r²SCAN ΔSCF on r²SCAN+rVV10 geometries gives a surface Ga atom (bonded to 3 O, and to C of the adsorbate; 1.1 Å below the adsorbate-free surface's top heavy atom) beside intact adsorbed C2H4 on amorphous InGaZnO₄ surface with OH at an areal density of 6.9 nm⁻² (coverage = 0.86/nm2) (remark: its lab check passed, but had no case like this; one small patch, and a learned potential made the glass; the surface is metastable, as it has a lower form; its calibration, in a metal, may not carry over; a bond of the surface opens) a core-level Ga 2p3/2 binding energy (from the vacuum level of the adsorbate-free surface, calibrated to one measured line) of 1121.77 eV.